{"formula": "trigonal In4Se3S", "sg": "P3m1", "case": "neutral interstitial H atom, relative to the pure elements, supercell of 32 atoms", "xc": "PET-OMat-S+D3(BJ) (machine-learned potential)", "defect formation energy [eV]": 1.04}
{"formula": "tetragonal ZrPd14In", "sg": "P4/mmm", "xc": "DFT-LDA", "DOS near EF (about ±0.4 eV) [states/eV per atom]": 1.095}